Calculated properties

Formula  Space group  Case  Theory  Result
Ta4Pd4AgAu3  C2, no. 5  constrained to the V4Pd4AgAu3 lattice  DFT-PBEsol  mean nearest-neighbor separation 2.722 Å; mean distance d_avg of the 12 nearest atoms from the Ta site 2.745 Å
Pb3SnS2Se2  Pmm2, no. 25  +1.5% uniaxial deformation along [100], cell otherwise fixed  hybrid DFT (HSE06)  mean nearest-neighbor separation 2.938 Å; shortest Pb–neighbor distance in the first coordination shell 2.957 Å; longest center-to-vertex distance in the Pb coordination polyhedron 3.229 Å
La3RhCd3Sn2  P-62m, no. 189  constrained to the La3RhIn3Sn2 lattice  DFT (r2SCAN)  mean nearest-neighbor separation 2.974 Å; mean distance d_avg of the 6 nearest atoms from the Cd site 3.030 Å
TaCo  P4/mmm, no. 123  constrained to the TaPd lattice  DFT (r2SCAN)  mean nearest-neighbor separation 2.798 Å; mean distance d_avg of the 12 nearest atoms from the Co site 2.832 Å